First-principles data

Crystal  System  Functional  Remark  Result
Al2O3 glass  reaction Al-O + NH3 → Al-NH2 + H-O of one molecule with one Al-O bond, at one 1.88 Å bond picked for a low transition state, with the attacked Al bonded to 5 O, and the leaving O to 3 Al at angles of 94° and 131° to the bond, at the transition state  r²SCAN+rVV10  a learned potential made the glass; other bonds change too; the attacked bond doesn't fully break  Bader atomic charge Q of the attacked aluminum centre 2.51 e; Bader charge of the leaving oxygen -1.56 e; q_Bader(N of the molecule) -1.59 e; q_Bader(transferred H) 0.59 e
Al2SiO5 glass  reaction Al-O + H2O → Al-OH + H-O of one molecule with one Al-O bond, at one 1.7 Å bond picked for a low transition state and for a low product, with the attacked Al bonded to 4 O, and the leaving O to 2 Al at an angle of 126° to the bond, at the transition state  r²SCAN+rVV10  a learned potential made the glass; other bonds change too; the attacked bond doesn't fully break  Bader atomic charge Q of the attacked aluminum centre 2.49 e; Bader charge of the leaving oxygen -1.56 e; q_Bader(O of the molecule) -1.42 e; q_Bader(transferred H) 0.65 e
HfAl2O5 glass  reaction Al-O + H2O → Al-OH + H-O of one molecule with one Al-O bond, at one 1.71 Å bond picked for a low transition state, with the attacked Al bonded to 4 O, and the leaving O to 2 Al and 1 Hf at angles of 123° and 128° to the bond, at the transition state  r²SCAN+rVV10  a learned potential made the glass; other bonds change too; the attacked bond doesn't fully break  Bader atomic charge Q of the attacked aluminum centre 2.49 e; Bader charge of the leaving oxygen -1.53 e; q_Bader(O of the molecule) -1.45 e; q_Bader(transferred H) 0.63 e
Al3O3N glass  reaction Al-N + H2O → Al-OH + H-N of one molecule with one Al-N bond, at one 1.82 Å bond picked as typical, with the attacked Al bonded to 2 O and 2 N, and the leaving N to 4 Al at angles of 106°, 115° and 127° to the bond, with the molecule beside it, before it reacts  r²SCAN+rVV10  a learned potential made the glass; other bonds change too  Bader atomic charge Q of the attacked aluminum centre 2.43 e; Bader charge of the leaving nitrogen -2.39 e; q_Bader(O of the molecule) -1.46 e; q_Bader(transferred H) 0.66 e